Calculated properties

compound & space group & method & remark & ω_max(Γ) [cm^-1] \\
\hline
TiSTe & C2/m & r2SCAN+rVV10 & without LO-TO splitting & 364 \\
InGa3Te3S & P3m1 & HSE06+D3 & without LO-TO splitting & 291 \\
Ba2Ga & I4/mmm & r²SCAN & without LO-TO splitting & 106 \\
LiPtGa2 & Fm-3m & PET-OMAD-S (machine-learned potential) & without LO-TO splitting & 344 \\